Computed values

Si10C9Br (Cm, monoclinic), closely spaced dopants
functional: SCAN
remark: doubtful: it includes the strain energy of another functional's geometry
energy change ΔE on forming the pair from isolated defects: -1.945 eV